Calculated properties

| Formula | Symmetry | Case | Theory | Remark | Result |
|---|---|---|---|---|---|
| Ga2TeSe | R3m | +0.75% uniaxial strain along [1-100] | PBE+D3(BJ) | - | E(ε) − E(0) 0.334 meV/atom; applied uniaxial stress (σ > 0 for tension) 0.524 GPa |
| tetragonal ordered Zr0.75Ti0.25O2 | I-42m | biaxially strained by +1.5% in the (001) plane | MACE-MPA-0 (machine-learned potential) | - | E(ε) − E(0) 7.246 meV/atom; average of the two in-plane principal stresses (tension taken as positive) 6.613 GPa |
| TiHfCN | P4/mmm | +1% biaxial strain in the (001) plane | PET-MAD-S 1.6 (machine-learned potential) | - | E(ε) − E(0) 4.032 meV/atom; average of the two in-plane principal stresses (tension taken as positive) 5.719 GPa |
| monoclinic Co2SbAsS2 | P21 | biaxially strained by -0.8% in the (001) plane | PET-MAD-S 1.6 (machine-learned potential) | - | E(ε) − E(0) 1.773 meV/atom; average of the two in-plane principal stresses (tension taken as positive) -2.352 GPa |
| orthorhombic ordered Si2.5Ge0.5C2 | Imm2 | [010] axis strained uniaxially by -3% | r2SCAN meta-GGA | doubtful | E(ε) − E(0) 11.90 meV/atom |
| orthorhombic Nb2Pd3Se8 | Pbam | biaxially strained by +2% in the (001) plane | DFT (PBEsol) | - | E(ε) − E(0) 1.928 meV/atom; average of the two in-plane principal stresses (tension taken as positive) 0.756 GPa |
| NiO | P42/mmc | +2% uniaxial strain along [100], other dimensions held | DFT (PBE) | - | E(ε) − E(0) 3.317 meV/atom; applied uniaxial stress (σ > 0 for tension) 5.155 GPa |
| tetragonal Ni4Ir2FeGe | P4/mmm | biaxially strained by -1.5% in the (100) plane | MACE-MPA-0 (machine-learned potential) | - | E(ε) − E(0) 6.665 meV/atom; average of the two in-plane principal stresses (tension taken as positive) -5.824 GPa |
| tetragonal Sr2GaTaO6 (strontium gallium tantalate) | I4/m | ε_biax = +1% in the (001) plane, all other strains zero | PET-OMat-S+D3(BJ) (machine-learned potential) | - | E(ε) − E(0) 2.720 meV/atom; average of the two in-plane principal stresses (tension taken as positive) 3.422 GPa |
| tetragonal ordered W0.75Mo0.25O3 | I4mm | biaxially strained by -2.4% in the (001) plane | SevenNet-l3i5 (machine-learned potential) | - | E(ε) − E(0) 21.93 meV/atom; average of the two in-plane principal stresses (tension taken as positive) -9.489 GPa |
| 2H-tungsten(IV) selenide | - | biaxially strained by +2.4% in the (0001) plane | PBE+D3(BJ) | - | E(ε) − E(0) 15.61 meV/atom; average of the two in-plane principal stresses (tension taken as positive) 5.113 GPa |
| monoclinic Ni2Co5Fe7 | P2/m | biaxially strained by +2% in the (001) plane | PET-OMat-S (machine-learned potential) | - | E(ε) − E(0) 5.683 meV/atom; average of the two in-plane principal stresses (tension taken as positive) 4.162 GPa |
| GaSb (gallium(III) antimonide) | - | +3% [001] uniaxial strain, lateral dimensions fixed | DFT (PBE) | - | E(ε) − E(0) 5.540 meV/atom; applied uniaxial stress (σ > 0 for tension) 2.122 GPa |
| orthorhombic B4P2AsSb | Pmm2 | [001] axis strained uniaxially by -1% | GFN1-xTB (tight binding) | - | E(ε) − E(0) 0.917 meV/atom; applied uniaxial stress (σ > 0 for tension) -2.210 GPa |
| hexagonal Na6SbBi | P-6m2 | [1-100] axis strained uniaxially by +0.5% | r2SCAN meta-GGA | - | E(ε) − E(0) 0.088 meV/atom; applied uniaxial stress (σ > 0 for tension) 0.189 GPa |
| hexagonal Pd6GeSi2 | P-6 | biaxially strained by +1.5% in the (0001) plane | DFT (PBEsol) | - | E(ε) − E(0) 2.537 meV/atom; average of the two in-plane principal stresses (tension taken as positive) 1.732 GPa |
| orthorhombic BiTaO4 (bismuth orthotantalate) | Cmc21 | [100] axis strained uniaxially by -0.75% | SevenNet-l3i5+D3(BJ) (machine-learned potential) | - | E(ε) − E(0) 0.848 meV/atom; applied uniaxial stress (σ > 0 for tension) -2.614 GPa |
| orthorhombic GaCr3B4 | Pmmm | biaxially strained by +1.2% in the (001) plane | SevenNet-l3i5 (machine-learned potential) | - | E(ε) − E(0) 2.677 meV/atom; average of the two in-plane principal stresses (tension taken as positive) 3.971 GPa |
| 1T-tin(IV) selenide | - | biaxially strained by +1% in the (0001) plane | PBEsol+D3(BJ) | - | E(ε) − E(0) 1.595 meV/atom; average of the two in-plane principal stresses (tension taken as positive) 1.053 GPa |
| MnCo6Pt | P4/mmm | +1.5% biaxial strain in the (100) plane | MACE-MPA-0 (machine-learned potential) | - | E(ε) − E(0) 3.622 meV/atom; average of the two in-plane principal stresses (tension taken as positive) 3.139 GPa |
| Cd2ZnS2Se | I-4m2 | +0.5% biaxial strain in the (001) plane | DFT-LDA | - | E(ε) − E(0) 0.204 meV/atom; average of the two in-plane principal stresses (tension taken as positive) 0.275 GPa |
| orthorhombic ordered InTe0.5S0.5 | Fmmm | biaxially strained by +2% in the (100) plane | PET-MAD-S 1.6 (machine-learned potential) | - | E(ε) − E(0) 2.774 meV/atom; average of the two in-plane principal stresses (tension taken as positive) 0.708 GPa |
| rhombohedral AlY3O6 | R3 | biaxially strained by +0.8% in the (0001) plane | DFT (PBEsol) | - | E(ε) − E(0) 1.580 meV/atom; average of the two in-plane principal stresses (tension taken as positive) 2.696 GPa |
| orthorhombic MgCaAsI | Pmm2 | biaxially strained by +1.5% in the (001) plane | DFT (PBEsol) | - | E(ε) − E(0) 1.309 meV/atom; average of the two in-plane principal stresses (tension taken as positive) 0.404 GPa |
| cubic Rh3V | Pm-3m | [001] axis strained uniaxially by +0.8% | MACE-MPA-0 (machine-learned potential) | - | E(ε) − E(0) 0.829 meV/atom; applied uniaxial stress (σ > 0 for tension) 2.399 GPa |
| trigonal ordered W0.5Mo0.5STe | P3m1 | [1-100] axis strained uniaxially by +1.6% | rev-vdW-DF2 | - | E(ε) − E(0) 2.614 meV/atom; applied uniaxial stress (σ > 0 for tension) 2.506 GPa |
| orthorhombic AgCuS (copper silver sulfide) | Cmcm | [100] axis strained uniaxially by +2.4% | r2SCAN meta-GGA | - | E(ε) − E(0) 2.286 meV/atom; applied uniaxial stress (σ > 0 for tension) 1.716 GPa |
| tetragonal VTi2Hf2N5 | I4/mmm | biaxially strained by +1% in the (001) plane | MACE-MPA-0 (machine-learned potential) | - | E(ε) − E(0) 3.259 meV/atom; average of the two in-plane principal stresses (tension taken as positive) 4.886 GPa |
| orthorhombic SnCdCu2Te2S2 | Fmm2 | ε_biax = +3% in the (001) plane, all other strains zero | DFT (PBEsol) | - | E(ε) − E(0) 16.74 meV/atom; average of the two in-plane principal stresses (tension taken as positive) 3.361 GPa |
| trigonal AlGaInP3 | P3m1 | biaxially strained by +2% in the (0001) plane | GFN1-xTB (tight binding) | - | E(ε) − E(0) 7.689 meV/atom; average of the two in-plane principal stresses (tension taken as positive) 2.615 GPa |
| orthorhombic Ni8PtFe3 | Pmmm | biaxially strained by +1.5% in the (100) plane | PET-OMat-S (machine-learned potential) | - | E(ε) − E(0) 3.700 meV/atom; average of the two in-plane principal stresses (tension taken as positive) 3.329 GPa |
| ordered Sn0.5Ge0.5Sb2Te4 | - | two-dimensional structure, uniaxially strained by -1% along a shortest lattice vector | PET-MAD-S 1.6 (machine-learned potential) | - | E(ε) − E(0) 0.452 meV/atom; in-plane uniaxial stress (+ tensile, − compressive) -0.631 N/m |